DFT results

In2O3 (Ia-3) with F on 2.08% of the O sites (9.5×10²⁰ cm⁻³), periodic array of neutral dopants, at the undoped r2SCAN lattice, no spin-orbit coupling; LAK on r2SCAN geometries (remark: the same calculation in HSE06 missed its lab check); computed doping-induced band gap change between the host-like band edges -0.045 eV
heavily lanthanum-doped β-Ga₂O₃ (C2/m) with dopants occupying 8.33% of the gallium sites (3.2×10²¹ atoms/cm³), periodic neutral impurity centers, 6 O in the first coordination shell, pristine r2SCAN lattice vectors, non-SOC calculation; DFT (r2SCAN) (remark: the same calculation in HSE06 missed its lab check; other states lie between the host-like edges); computed doping-induced band gap change between the host-like band edges 0.386 eV
Ga-site-doped GaAs (F-43m) with 3.4×10²⁰ Ge atoms per cm³ (1.56% of that sublattice), periodic dopants in the neutral charge state, lattice vectors of the r2SCAN-relaxed undoped host, spin-orbit effects omitted; DFT (r2SCAN) (remark: the same calculation in HSE06 missed its lab check); computed doping-induced band gap change between the host-like band edges -0.116 eV
Mo-site-doped 2H-MoSe₂ (P63/mmc) with an atomic ratio Ta/(Mo + Ta) of 4.17% (6.7×10²⁰ cm⁻³), layered crystal in bulk form, neutral dopant superlattice, r2SCAN+rVV10 cell parameters of the undoped host, SOC excluded; r2SCAN on r2SCAN+rVV10 geometries (remark: the same calculation in HSE06 missed its lab check); computed doping-induced band gap change between the host-like band edges -0.027 eV
As-doped Si₃Ge (P-4m2, 1.5×10²¹ cm⁻³, 12.5% of Ge sites substituted), non-SOC calculation, ordered alloy host at its undoped r2SCAN lattice constants, periodic neutral impurity array; DFT (r2SCAN) (remark: the same calculation in HSE06 missed its lab check); computed doping-induced band gap change between the host-like band edges -0.099 eV
crystalline SiGe (F-43m) containing 6.25 P_Ge impurities per hundred Ge sites (1.5×10²¹ cm⁻³), non-SOC calculation, ordered alloy host at its undoped r2SCAN lattice constants, periodic neutral impurity array; LAK on r2SCAN geometries (remark: the same calculation in HSE06 missed its lab check); computed doping-induced band gap change between the host-like band edges 0.004 eV
heavily tin-doped 3C-SiC (F-43m) with 1.56% carbon-site substitution (7.6×10²⁰ cm⁻³), periodic dopants in the neutral charge state, lattice vectors of the r2SCAN-relaxed undoped host, spin-orbit effects omitted; HSE06 on r2SCAN geometries (remark: this method missed its lab check; other states lie between the host-like edges); computed doping-induced band gap change between the host-like band edges 0.116 eV
β-Ga2O3 (C2/m) with Zr on 2.5% of the Ga sites (9.5×10²⁰ cm⁻³), periodic array of neutral dopants, site beside 6 O, at the undoped r2SCAN lattice, no spin-orbit coupling; HSE06 on r2SCAN geometries (remark: this method missed its lab check); computed doping-induced band gap change between the host-like band edges -0.019 eV
3C-SiC (space group F-43m) doped with 3.0×10²¹ cm⁻³ Te occupying 6.25% of the Si sites, periodic dopants in the neutral charge state, lattice vectors of the r2SCAN-relaxed undoped host, spin-orbit effects omitted; TASK on r2SCAN geometries (remark: the same calculation in HSE06 missed its lab check); computed doping-induced band gap change between the host-like band edges -0.242 eV
InGaZnO₄ (space group R3m) doped with 1.4×10²¹ cm⁻³ F on 2.78% of the O sites, crystal with Ga and Zn in separate layers, periodic array of neutral dopants, site beside 1 Ga and 3 Zn, at the undoped r2SCAN lattice, site symmetry m, no spin-orbit coupling; HSE06 on r2SCAN geometries (remark: this method missed its lab check; another form is close in energy, and other methods may prefer it); computed doping-induced band gap change between the host-like band edges -0.101 eV
crystalline SiGe (F-43m) containing 6.25 Sb_Ge impurities per hundred Ge sites (1.5×10²¹ cm⁻³), non-SOC calculation, ordered alloy host at its undoped r2SCAN lattice constants, periodic neutral impurity array; LAK on r2SCAN geometries (remark: the same calculation in HSE06 missed its lab check); computed doping-induced band gap change between the host-like band edges -0.022 eV
In-site-doped InAs (F-43m) with 2.8×10²⁰ Si atoms per cm³ (1.56% of that sublattice), regular array of uncharged dopant atoms, r2SCAN+rVV10-optimized cell of the undoped host, spin-orbit effects omitted; DFT (r2SCAN) (remark: the same calculation in HSE06 missed its lab check); computed doping-induced band gap change between the host-like band edges -0.043 eV
GaN (space group P6_3mc) doped with 6.1×10²⁰ cm⁻³ of O replacing 1.39% of the N atoms, periodic dopants in the neutral charge state, lattice vectors of the r2SCAN-relaxed undoped host, spin-orbit effects omitted; LAK on r2SCAN geometries (remark: the same calculation in HSE06 missed its lab check); computed doping-induced band gap change between the host-like band edges -0.074 eV
ZnO (P63mc) with Mg on 1.39% of the Zn sites (5.9×10²⁰ cm⁻³), periodic array of neutral dopants, at the undoped r2SCAN lattice, no spin-orbit coupling; TASK on r2SCAN geometries (remark: the same calculation in HSE06 missed its lab check); computed doping-induced band gap change between the host-like band edges 0.040 eV
SiGe (F-43m) with B on 3.12% of the Si sites (7.3×10²⁰ cm⁻³), ordered alloy, periodic array of neutral dopants, at the undoped r2SCAN lattice, no spin-orbit coupling; TASK on r2SCAN geometries (remark: the same calculation in HSE06 missed its lab check); computed doping-induced band gap change between the host-like band edges -0.019 eV
As-site-doped GaAs (F-43m) with 3.4×10²⁰ Ge atoms per cm³ (1.56% of that sublattice), periodic dopants in the neutral charge state, lattice vectors of the r2SCAN-relaxed undoped host, spin-orbit effects omitted; LAK on r2SCAN geometries (remark: the same calculation in HSE06 missed its lab check); computed doping-induced band gap change between the host-like band edges -0.054 eV
crystalline InAs (F-43m) containing 6.25 Si_In impurities per hundred In sites (1.1×10²¹ cm⁻³), regular array of uncharged dopant atoms, r2SCAN+rVV10-optimized cell of the undoped host, spin-orbit effects omitted; TASK on r2SCAN geometries (remark: the same calculation in HSE06 missed its lab check); computed doping-induced band gap change between the host-like band edges -0.121 eV
InGaZnO4 (R3m) with W on 25% of the In sites (3.1×10²¹ cm⁻³), crystal with Ga and Zn in separate layers, periodic array of neutral dopants, at the undoped r2SCAN lattice, no spin-orbit coupling; DFT (r2SCAN) (remark: the same calculation in HSE06 missed its lab check; dopant states pin the Fermi level, so the carrier count is an estimate); computed doping-induced band gap change between the host-like band edges 0.125 eV
Tl-doped Ge (Fd-3m, 3.12 at.% substitutional Tl, 1.4×10²¹ cm⁻³), periodic array of neutral dopants, at the undoped r2SCAN lattice, no spin-orbit coupling, conduction band edge taken at L; TASK on r2SCAN geometries (remark: the same calculation in HSE06 missed its lab check; the band edge that is followed isn't the host's outermost in this method); computed doping-induced band gap change between the host-like band edges -0.191 eV
ZnO (P63mc) with Be on 6.25% of the Zn sites (2.6×10²¹ cm⁻³), periodic array of neutral dopants, at the undoped r2SCAN lattice, no spin-orbit coupling; LAK on r2SCAN geometries (remark: the same calculation in HSE06 missed its lab check); computed doping-induced band gap change between the host-like band edges 0.105 eV
Te-site-doped 2H-MoTe₂ (P63/mmc) with an atomic ratio As/(Te + As) of 2.08% (5.4×10²⁰ cm⁻³), layered crystal in bulk form, neutral dopant superlattice, r2SCAN+rVV10 cell parameters of the undoped host, SOC excluded; r2SCAN on r2SCAN+rVV10 geometries (remark: the same calculation in HSE06 missed its lab check); computed doping-induced band gap change between the host-like band edges -0.098 eV
ZnO (space group P63mc) doped with 2.6×10²¹ cm⁻³ Mg (6.25% of the Zn sublattice), periodic dopants in the neutral charge state, lattice vectors of the r2SCAN-relaxed undoped host, spin-orbit effects omitted; LAK on r2SCAN geometries (remark: the same calculation in HSE06 missed its lab check); computed doping-induced band gap change between the host-like band edges 0.134 eV
In2O3 (Ia-3) with Hf on 3.12% of the In sites (9.5×10²⁰ cm⁻³), periodic array of neutral dopants, site beside 6 O, at the undoped r2SCAN lattice, site symmetry 2, no spin-orbit coupling; HSE06 on r2SCAN geometries (remark: this method missed its lab check; another form is close in energy, and other methods may prefer it); computed doping-induced band gap change between the host-like band edges -0.007 eV
Se-site-doped 2H-MoSe₂ (P63/mmc) with an atomic ratio As/(Se + As) of 2.08% (6.7×10²⁰ cm⁻³), layered crystal in bulk form, neutral dopant superlattice, r2SCAN+rVV10 cell parameters of the undoped host, SOC excluded; LAK on r2SCAN+rVV10 geometries (remark: the same calculation in HSE06 missed its lab check); computed doping-induced band gap change between the host-like band edges -0.058 eV
W-site-doped 2H-WSe₂ (P63/mmc) with an atomic ratio Nb/(W + Nb) of 4.17% (6.7×10²⁰ cm⁻³), layered crystal in bulk form, neutral dopant superlattice, r2SCAN+rVV10 cell parameters of the undoped host, SOC excluded; TASK on r2SCAN+rVV10 geometries (remark: the same calculation in HSE06 missed its lab check); computed doping-induced band gap change between the host-like band edges -0.047 eV
InGaZnO₄ (space group R3m) doped with 3.1×10²¹ cm⁻³ B on 25% of the In sites, crystalline, Ga and Zn in distinct layers, ordered neutral dopants, lattice constants fixed at pristine r2SCAN values, dopant site symmetry m, SOC neglected; HSE06 on r2SCAN geometries (remark: this method missed its lab check; the host is distorted throughout the cell; other states lie between the host-like edges); computed doping-induced band gap change between the host-like band edges 0.179 eV
ZnO (P63mc) with F on 1.39% of the O sites (5.9×10²⁰ cm⁻³), periodic array of neutral dopants, at the undoped r2SCAN lattice, no spin-orbit coupling; LAK on r2SCAN geometries (remark: the same calculation in HSE06 missed its lab check); computed doping-induced band gap change between the host-like band edges -0.026 eV
β-Ga2O3 (C2/m) with Sn on 2.5% of the Ga sites (9.5×10²⁰ cm⁻³), periodic array of neutral dopants, site beside 6 O, at the undoped r2SCAN lattice, no spin-orbit coupling; DFT (r2SCAN) (remark: the same calculation in HSE06 missed its lab check); computed doping-induced band gap change between the host-like band edges -0.059 eV
Ga-doped Ge (Fd-3m, 3.4×10²⁰ cm⁻³, 0.781 at.% substitutional Ga), neutral dopants on a regular lattice, r2SCAN cell of the dopant-free crystal, SOC off, L valley used for the CBM; TASK on r2SCAN geometries (remark: the same calculation in HSE06 missed its lab check; the band edge that is followed isn't the host's outermost in this method); computed doping-induced band gap change between the host-like band edges -0.025 eV
ZnO (space group P6_3mc) doped with 8.8×10²⁰ cm⁻³ of F replacing 2.08% of the O atoms, periodic dopants in the neutral charge state, lattice vectors of the r2SCAN-relaxed undoped host, spin-orbit effects omitted; TASK on r2SCAN geometries (remark: the same calculation in HSE06 missed its lab check); computed doping-induced band gap change between the host-like band edges -0.067 eV
Ge-site-doped SiGe (F-43m) with 7.3×10²⁰ C atoms per cm³ (3.12% of that sublattice), non-SOC calculation, ordered alloy host at its undoped r2SCAN lattice constants, periodic neutral impurity array; HSE06 on r2SCAN geometries (remark: this method missed its lab check; other states lie between the host-like edges); computed doping-induced band gap change between the host-like band edges -0.024 eV
Si3Ge (P-4m2) with As on 4.17% of the Si sites (1.5×10²¹ cm⁻³), ordered alloy, periodic array of neutral dopants, site beside 2 Si and 2 Ge, at the undoped r2SCAN lattice, site symmetry mm2, no spin-orbit coupling; LAK on r2SCAN geometries (remark: the same calculation in HSE06 missed its lab check; another form is close in energy, and other methods may prefer it); computed doping-induced band gap change between the host-like band edges 0.024 eV